RuCoAl4 (R-3m), (11-20) surface plane, 4.0 Å thick film; GGA-PBEsol; ⟨dNN⟩ 2.345 Å; film thickness (nucleus to nucleus) 2.260 Å; shortest interatomic distance d_min 2.312 Å
D022 TiAl3, (1 0 0) surface plane, 3.8 Å thick film; GGA-PBEsol; ⟨dNN⟩ 2.691 Å; film thickness (nucleus to nucleus) 2.071 Å; shortest interatomic distance d_min 2.675 Å
VRuO4 (Cmmm), (0 1 0) surface plane, 13.3 Å thick film; GGA-PBE; ⟨dNN⟩ 1.860 Å; film thickness (nucleus to nucleus) 13.20 Å; shortest interatomic distance d_min 1.712 Å
Fe3Si (Pm-3m), (111) surface, 4.1 Å film; GGA-PBE; ⟨dNN⟩ 2.479 Å; film thickness (nucleus to nucleus) 2.296 Å; shortest interatomic distance d_min 2.459 Å